Simulation summary

- Au4In3Sn (Pmm2), biaxial ε∥ = +1.5%, (010) plane: revTPSS (remark: doubtful: the k-mesh, or the interpolation on it, may be too coarse) density of states within about 0.2 eV of the Fermi level 0.314 states/eV per atom
- CrF6K2Li (Fm-3m): PBE+U lattice constant a 8.124 Å